- CH$_{3}$CH(CH$_{3}$)NCCH$_{3}$_ads → CH$_{3}$C(CH$_{3}$)NCCH$_{3}$_ads + H_ads on silicon-terminated CoSi$_{2}$(111): rev-vdW-DF2 (remark: not checked against measurements) reaction energy (each species adsorbed separately) 0.60 eV
- fluorinated monoclinic HfO2(-111), with 18.3 F per nm², surface F atom (bonded to Hf; 0.5 Å below the adsorbate-free surface's top heavy atom) beside intact adsorbed EtSH, coverage 0.76 per nm²: PBEsol ΔSCF on r²SCAN+rVV10 geometries (remark: its lab check passed, but had no case like this; the surface is metastable, as it has a lower form; a bond of the surface opens) core-level F 1s binding energy (from the vacuum level of the adsorbate-free surface, calibrated to one measured line) 691.06 eV
- TaF5 adsorbed on Si(111), with one H on each top Si atom, coverage 0.87 per nm², intact: RPBE-D3//r²SCAN+rVV10 (remark: not checked against measurements; counts from the monomer, though the vapour can be largely dimers) adsorption energy (negative if bound) -0.36 eV
- amorphous InGaZnO4, Ga atom (bonded to 4 O and 1 H; to 4 O without the defect; 1.77 Å from the defect) at an O vacancy holding two H (charge +2; as one H on metal and a hydroxyl; the missing O was bonded to 2 Ga and 1 Zn; nearest metals Ga at 2.0 Å, Zn at 2.1 Å, Ga at 2.5 Å, Ga at 3.1 Å and In at 3.4 Å): r2SCAN meta-GGA (remark: such values missed their lab check; a learned potential made the glass) quadrupole coupling C_Q of ⁷¹Ga -15.5 MHz, field-gradient asymmetry η 0.82
- CF2 adsorbed on bare Ta(110), coverage 0.81 per nm², reacted: split into CF (on Ta) and F (on Ta), 1 C-F bond opened: r²SCAN+rVV10 (remark: this method missed its lab check; other products may be lower) reactive adsorption energy from the gas (negative if exothermic) -6.21 eV
- anatase (titanium(IV) oxide), nitrogen replacing oxygen (NO): r2SCAN meta-GGA distance from the N atom to its nearest neighbour, O (charge +5) 1.26 Å, displacement of the N atom from the lattice site (charge +5) 1.21 Å, distance from the N atom to its nearest neighbour, O (charge +4) 1.34 Å, displacement of the N atom from the lattice site (charge +4) 1.18 Å
- amorphous In-Ga-Zn oxide (In:Ga:Zn = 2:1:1), O atom (bonded to 2 Ga and 2 Zn; 2.69 Å from the defect) at an O vacancy (charge 0; the missing O was bonded to 1 In and 2 Ga; nearest metals In at 1.5 Å, Ga at 1.7 Å, Ga at 2.8 Å, Zn at 3.2 Å and Zn at 3.3 Å): r2SCAN meta-GGA (remark: not checked against measurements; a learned potential made the glass; with the core hole its sign may differ) initial-state O 1s binding-energy shift (relative to its element's mean in the defect-free film) 0.49 eV, initial-state O 1s binding-energy shift (relative to the same atom without the defect) 0.00 eV
- bare Ru(0001) slab, Hf(NO3)4 adsorbed on a full inhibitor layer of (dimethylamino)trimethylsilane (bound by SiMe3(NMe2) → SiC5H14N* + ½ H2; 1.9 per nm²), less one molecule per cell,, 1.57 nm² supercell: rev-vdW-DF2//r²SCAN+rVV10 (remark: not checked against measurements) molecular adsorption energy (negative if bound) -2.11 eV
- interstitial H in amorphous In-Ga-Zn oxide (In:Ga:Zn = 5:1:3), mean over samples, Fermi level at the conduction band minimum, against ½H2: r2SCAN meta-GGA (remark: a learned potential made the glass; the activation energy is too high, to judge by measurements) lowest formation energy plus long-range migration barrier (charge +1) -0.16 eV
- aqueous cleavage of the Si-O bond of SiF3-OSO2OH (a cluster model of SiO2 in sulfuric acid) by OH⁻, associative pathway, 3 additional explicit waters, etchant concentration 1 mol/L: LC-ωPBE-D3(BJ)/SMD//B3LYP-D4 (remark: this method missed its lab check; no saddle was found, so a constrained structure stands in for it; in ωB97M-V/SMD it lies below a neighboring minimum, so is no barrier from that side) Gibbs energy of the first transition state relative to the separated reactants (Si-O forms, 25 °C) -132.2 kJ/mol
- gas-phase dissociative electron attachment e⁻ + TiCl(OMe)3 → Ti(OMe)3 + Cl⁻: B2GP-PLYP-D3(BJ)//ωB97X-D3(BJ) (remark: not checked against measurements) thermochemical threshold energy at 0 K 0.90 eV
- rutile-phase TiO$_{2}$ with 1 substitutional Si on the Ti sublattice per 16-formula-unit supercell, stress-free, space group Fmm2: DFT (PBEsol) (remark: not checked against measurements) lowest zone-center optical phonon (48-atom cell, no LO-TO splitting) 48 cm-1, highest zone-center optical phonon (48-atom cell, no LO-TO splitting) 807 cm-1